First-principles data

corundum (Al$_{2}$O$_{3}$), H–Zr defect pair (H$_{i}$–Zr$_{Al}$), charge -2, spin 1, about C3 symmetry, nucleus: O with 3 Al at 1.79 to 1.88 Å and 1 Zr at 2.15 Å, 2.15 Å from the atom with the most spin, mean of 3 alike by DD-PBE0 on HSE06 geometries => isotropic ¹⁷O HFCC 1.18 MHz, uniaxial hyperfine constant b of the oxygen-17 nucleus (A∥ = a + 2b) 2.38 MHz, oxygen-17 quadrupole coupling constant (QCC) 2.68 MHz, net unpaired spin inside the atomic Voronoi polyhedron 0.094 electrons
polar orthorhombic HfO$_{2}$ (Pca2$_{1}$), Y–F defect pair (YHf–FO), charge +1, spin 1/2, on the O site with 3 Hf at a mean 2.10 Å, about C1 symmetry, nucleus: O with 3 Hf at 2.04 to 2.28 Å, 2.39 Å from the atom with the most spin by r²SCAN on HSE06 geometries (remark: the electron may be partly the host's own; in a test radical the isotropic part was over 25% off the all-electron value) => isotropic ¹⁷O HFCC -44.4 MHz, uniaxial hyperfine constant b of the oxygen-17 nucleus (A∥ = a + 2b) -43.4 MHz
rutile GeO2 (P42/mnm), vanadium (V, which isn't a vacancy) on Ge's site, charge 0, spin 1/2, about D2h symmetry, nucleus: O with 3 Ge at 1.87 to 1.92 Å, 3.45 Å from the atom with the most spin, mean of 4 alike by PBEsol on HSE06 geometries => isotropic ¹⁷O HFCC -3.89 MHz, uniaxial hyperfine constant b of the oxygen-17 nucleus (A∥ = a + 2b) -0.65 MHz, oxygen-17 quadrupole coupling constant (QCC) 7.78 MHz, net unpaired spin inside the atomic Voronoi polyhedron 0.003 electrons
zircon-type HfSiO$_{4}$, H–Si defect pair (H$_{i}$–Si$_{Hf}$), charge +2, spin 1/2, about C1 symmetry, nucleus: O with 1 Si at 1.67 Å and 1 Hf at 2.15 Å, with the most spin by PBEsol on HSE06 geometries => isotropic ¹⁷O HFCC -21.9 MHz, uniaxial hyperfine constant b of the oxygen-17 nucleus (A∥ = a + 2b) -77.4 MHz, oxygen-17 quadrupole coupling constant (QCC) -7.32 MHz, net unpaired spin inside the atomic Voronoi polyhedron 0.506 electrons
tetragonal ZrSiO$_{4}$ (I4$_{1}$/amd), N–N defect pair (NO–NO), charge -1, spin 1/2, about C1 symmetry, nucleus: O with 1 Si at 1.63 Å and 2 Zr at 2.13 to 2.26 Å, 2.81 Å from the atom with the most spin by DD-PBE0 on HSE06 geometries (remark: this charge is never the stable one) => isotropic ¹⁷O HFCC -3.46 MHz, uniaxial hyperfine constant b of the oxygen-17 nucleus (A∥ = a + 2b) -2.74 MHz, net unpaired spin inside the atomic Voronoi polyhedron 0.014 electrons
β-Ga2O3 (C2/m), Sr on Ga's site, charge +2, spin 3/2, on the Ga site with 6 O at a mean 2.00 Å, about Cs symmetry, nucleus: O with 3 Ga at 1.87 to 2.09 Å, 2.33 Å from the atom with the most spin, mean of 2 alike by PBEsol on HSE06 geometries (remark: a lower, rearranged state exists; a state with opposed spins is lower; the ground state is unsure) => isotropic ¹⁷O HFCC -17.1 MHz, uniaxial hyperfine constant b of the oxygen-17 nucleus (A∥ = a + 2b) -18.9 MHz, oxygen-17 quadrupole coupling constant (QCC) -3.24 MHz, net unpaired spin inside the atomic Voronoi polyhedron 0.366 electrons
monoclinic ZrO2 (P21/c), C on O's site next to Hf on Zr's site, charge +1, spin 1/2, on the O site with 3 Zr at a mean 2.09 Å, about C1 symmetry, nucleus: O with 2 Zr at 2.06 to 2.11 Å and 1 Hf at 2.08 Å, 2.77 Å from the atom with the most spin by PBEsol on HSE06 geometries => isotropic ¹⁷O HFCC -9.34 MHz, uniaxial hyperfine constant b of the oxygen-17 nucleus (A∥ = a + 2b) -4.24 MHz, oxygen-17 quadrupole coupling constant (QCC) -0.70 MHz, net unpaired spin inside the atomic Voronoi polyhedron 0.029 electrons
MgO, Mg-site Rh (RhMg), charge +2, spin 1/2, about D4h symmetry, nucleus: O with 1 Rh at 1.99 Å and 5 Mg at 2.15 to 2.29 Å, 1.99 Å from the atom with the most spin, mean of 4 alike by DD-PBE0 on HSE06 geometries => isotropic ¹⁷O HFCC -5.95 MHz, uniaxial hyperfine constant b of the oxygen-17 nucleus (A∥ = a + 2b) -11.8 MHz, oxygen-17 quadrupole coupling constant (QCC) -5.45 MHz, net unpaired spin inside the atomic Voronoi polyhedron 0.060 electrons
low quartz (SiO$_{2}$), S–Mg defect pair (SO–MgSi), charge -1, spin 1/2, about C1 symmetry, nucleus: O with 2 Si at 1.61 Å, 3.45 Å from the atom with the most spin by PBEsol on HSE06 geometries => isotropic ¹⁷O HFCC -2.08 MHz, uniaxial hyperfine constant b of the oxygen-17 nucleus (A∥ = a + 2b) -0.77 MHz, oxygen-17 quadrupole coupling constant (QCC) -5.17 MHz, net unpaired spin inside the atomic Voronoi polyhedron 0.007 electrons
cubic Y2O3 (Ia-3), Al on Y's site next to N on O's site, charge 0, spin 1/2, on the Y site with 6 O at a mean 2.28 Å, about C1 symmetry, nucleus: O with 4 Y at 2.23 to 2.34 Å, 3.14 Å from the atom with the most spin by r²SCAN on HSE06 geometries (remark: in a test radical the isotropic part was over 25% off the all-electron value) => isotropic ¹⁷O HFCC -7.63 MHz, uniaxial hyperfine constant b of the oxygen-17 nucleus (A∥ = a + 2b) -3.76 MHz
HfZrO4 (Pc), Rh on Hf's site, polar orthorhombic phase, Hf and Zr in alternate (001) planes, charge +1, spin 1, about C1 symmetry, nucleus: O with 1 Rh at 1.80 Å, 1 Hf at 2.48 Å and 1 Zr at 2.51 Å, 1.8 Å from the atom with the most spin by r²SCAN on HSE06 geometries (remark: in a test radical the isotropic part was over 25% off the all-electron value) => isotropic ¹⁷O HFCC -34.9 MHz, uniaxial hyperfine constant b of the oxygen-17 nucleus (A∥ = a + 2b) 22.4 MHz